First-principles data

aqueous Si-N bond scission in Si(NHSiH₃)₂(NH₂)-NHSiH₃ (a cluster representing silicon nitride) by H₃PO₄ in the presence of H₃O⁺, 3 extra explicit H2O, [preassociated etchant] = 1 M, associative mechanism by ωB97M-V/SMD//B3LYP-D4 (remark: this method missed its lab check) -> electronic energy of the product complex relative to the isolated reactants -159.3 kJ mol⁻¹
ZrCl₄/ZrN(100), clean surface, intact molecule, surface coverage 0.73 nm^-2 by r2SCAN+rVV10 (remark: this method missed its lab check) -> adsorbate binding energy Eb (more negative = stronger binding) -5.30 eV
AlH2(acac) adsorbed on Al-terminated Ni2Al3(10-11), acac: acetylacetonate by rev-vdW-DF2 (remark: this method missed its lab check; a bond is so stretched that an adsorbate may be little more than its pieces) -> adsorption energy ΔE_ads (exothermic negative) -3.02 eV, formation energy referenced to solid Al and gas-phase CH₄, H₂O and H₂ 1.22 eV
tungsten sulfide WS₂, recoiling S atom, 2H form, struck atom bound to 3 tungsten atoms, supercell of 150 atoms at 0 K on the r2SCAN+rVV10 lattice, initial momentum approx. 3° off [101̄0] and 65° off the direction toward a bonded neighbour, its line passing 1.4 Å from the W site 3.7 Å further on by r2SCAN molecular dynamics (remark: not checked against measurements) -> E_stored (relaxed defects, E_PKA = 24.8 eV) 6.57 eV
sublimation Ga3(CH2SiMe3)6(N3)3(s) → Ga3(CH2SiMe3)6(N3)3(g) (CH2SiMe3 has SMILES C[Si](C)(C)[CH2-]), 2 formula units per primitive cell of the P1̄ molecular crystal by r2SCAN-D4//rev-vdW-DF2 (remark: the same calculation in rev-vdW-DF2 missed its lab check on differences between like compounds) -> sublimation energy at 0 K without ZPE 156.5 kJ mol⁻¹, subl. enthalpy (298 K, ΔE_static − 2RT approximation) 151.6 kJ mol⁻¹, dispersion component (D4) of the static energy of sublimation 121.3 kJ mol⁻¹
clean NiSi(010) surface (indexed in Pnma with b as the shortest axis), Ta atom (bonded to 5 N) of intact adsorbed Ta(NMe2)5, surface coverage 0.44 nm⁻² by r2SCAN ΔSCF on r2SCAN+rVV10 geometries (remark: not checked against measurements; the thin slab distorts; the surface is metastable, as it has a lower form; at best metastable, as a reacted form is lower; less sure for a transition metal in a compound) -> core-level Ta 4f7/2 binding-energy shift (relative to Ta bonded to 5 N in gaseous Ta(NMe2)5, after adding the adsorbate-free surface's work function) 0.50 eV, initial-state part of the Ta 4f7/2 shift (relative to Ta bonded to 5 N in gaseous Ta(NMe2)5, after adding the adsorbate-free surface's work function) 2.91 eV, final-state (screening) part of the Ta 4f7/2 shift (relative to Ta bonded to 5 N in gaseous Ta(NMe2)5, after adding the adsorbate-free surface's work function) -2.41 eV
MgO (Fm-3m), vacancy of Mg, net spin 3 μB at charge +1 and 2 μB at charge 0 by DD-r2SCAN (remark: the carrier changes its orbital on the way; such barriers missed their lab check, and real ones can be far lower) -> Marcus barrier for valence-band hole capture by the 0 charge state 0.00 eV
orthorhombic Hf0.5Zr0.5O2 between W(001) electrodes with 6.0 more O per nm², O atom (bonded to 1 W at 1.94 Å and 2 Zr at 2.13 to 2.18 Å; 3.2 Å from the defect's centre; 2.0 Å into the orthorhombic Hf0.5Zr0.5O2 from the electrode's outer plane that the polarization points towards) at interstitial N (in the electrode's outer plane that the polarization points towards) in a stack by r²SCAN (remark: one small model of the interface; the stack has a lower, rebuilt form; atoms move off their sites) -> Bader atomic charge QB(O) in the electronic ground state -1.31 e, number of electrons gained by the core-ionized atom in bands within ~1 eV of EF -0.01
Si₃H₈(ads) → SiH₃SiHSiH₃(ads) + H(ads) on Si-terminated PtSi(011), axes b < a < c, at an Cl precoverage of 6.3 nm⁻², lateral cell area: 1.58 nm² by RPBE//rev-vdW-DF2 (remark: the surface itself rearranges; the reactant is unbound in this method, so this means little) -> transition-state energy relative to the adsorbed reactant 1.76 eV
amorphous phase of In-Ga-Zn-O with 3:1:1 cation stoichiometry, O atom (bonded to 1 In, 1 Ga and 1 Zn at 1.83 to 2.16 Å), quenched structure 6, no defects by LAK on r2SCAN geometries (remark: such values missed their lab check; a learned potential made the glass) -> C_Q(¹⁷O) 2.83 MHz
wz-GaN:Mg,Si with 8.33% Mg and 8.33% Si as percentages of all cation sites, (0001) film, +2% biaxial strain, one Ga₄₀Mg₄Si₄N₄₈ SQS by LDA (remark: not checked against measurements) -> kt^2 3.6 %
amorphous Ga-Zn oxide (Ga:Zn = 2:1), O atom (bonded to 2 Ga and 1 Zn; 3.02 Å from the defect) at interstitial H (charge +1; as a hydroxyl; nearest metals Ga at 2.4 Å, Ga at 2.5 Å, Zn at 2.5 Å, Ga at 2.6 Å and Ga at 3.4 Å) by r²SCAN (remark: such values missed their lab check; a learned potential made the glass; includes a lasting rearrangement of the glass) -> C_Q(¹⁷O) 4.44 MHz, quadrupolar asymmetry parameter ηQ 0.44